Computed values

At the PBEsol level, substitutional Fe (Au site) at the 1/2⟨110⟩ dislocation of 60° character in Au (Fm-3m, cubic) (Burgers vector 1/2⟨110⟩, line along ⟨110⟩, glide plane (111), one defect per 8.7 Å of line) shows a Fe nearest-neighbour distance in bulk of 2.83 Å, a Löwdin partial charge of Fe in bulk material of 0.42 e and a local magnetic moment of Fe in the bulk host (Hirshfeld partitioning) of 3.05 μB.